* [Zn(C2H4NO2)2(H2O)2] dissolved in water, octahedral, singlet, ligand bound by 2 amine N and 2 carboxyl O; ligand, in any protonation state: glycinate: ωB97M-V/SMD//B3LYP-D4 with no outer waters Wiberg bond order from Zn to the ligand's amine N 0.16, Wiberg bond order from Zn to the ligand's carboxyl O 0.11, Wiberg bond order from Zn to water 0.08